Calculated properties

DFT (PBE) run on NbTa2O6 (space group P-3m1), (0001) biaxial strain, ε = +2.4% finished: volume per atom = 10.5 Å^3/atom